MgPd4O8 (space group R-3m) (under +2.4% shear between [11-20] and [1-100]) was studied in HSE03+SOC (remark: doubtful), where its calculated bandgap energy equals 0.61 eV.